Calculated properties

1. PtAgBi2 (space group P-3m1), (01-11) surface: r²SCAN WF 4.2 eV
2. PdZr₂(312) slab (space group I4/mcm): r²SCAN+rVV10 WF 3.9 eV
3. Co5Si (space group Pmmn), (130) surface: r²SCAN WF 5.0 eV
4. In₂AuNi(022̄1) slab (space group P3̄m1), spin polarisation off: RPBE WF 4.0 eV
5. ZnPd₆Zr(201) slab (space group P4/mmm): r²SCAN WF 4.5 eV
6. Ge2Te3 (space group P-31m), (10-12) surface: r²SCAN+D4 WF 4.8 eV
7. AgCuLi₄Ge₂(101̄4) slab (space group R3̄m): r²SCAN+rVV10 WF 2.7 eV
8. scandium monotelluride(101̄0) slab (space group P6₃/mmc): r²SCAN WF 3.5 eV